Calculated properties

Compound  Symmetry  Case  Functional  Remark  Perpendicular strain ε⊥ along the (001) normal [%]
Ga2Se2Te  I41md  -1.5% biaxial strain in the (001) plane  HSE06 hybrid DFT  -  0.781
tetragonal IrMn3  I4/mmm  +2.4% biaxial strain in the (001) plane  DFT (PBEsol)  -  -2.247
tetragonal Ag3K2LiO8V2  P-4  -2% biaxial strain in the (001) plane  r2SCAN meta-GGA  -  4.507
tetragonal BCr2  I4/mcm  -2% biaxial strain in the (001) plane  r2SCAN meta-GGA  -  1.594
MnPt3Ni4  P4/mmm  +0.5% biaxial strain in the (001) plane  DFT (PBEsol)  not the ground state  -0.796
tetragonal Ga5Mn2  P4/mbm  -1.5% biaxial strain in the (001) plane  r2SCAN meta-GGA  -  0.445
tetragonal ordered Sn0.2Si0.8  I-4m2  +1% biaxial strain in the (001) plane  r2SCAN meta-GGA  -  -0.778
tetragonal CoPt7  I4/mmm  +1.6% biaxial strain in the (001) plane  DFT (PBEsol)  -  -1.899
tetragonal AgCa2Ga4Pd3  P-4m2  -1% biaxial strain in the (001) plane  r2SCAN meta-GGA  -  1.304
tetragonal ordered Ge0.5Si0.5O2  P-421m  -0.8% biaxial strain in the (001) plane  r2SCAN meta-GGA  -  0.458
tetragonal Sc5SiTe4  I4/m  +1.5% biaxial strain in the (001) plane  r2SCAN meta-GGA  -  -0.540
tetragonal ordered Sr2.5Ca0.5Cd2  P4/mmm  +2% biaxial strain in the (001) plane  r2SCAN meta-GGA  -  -1.653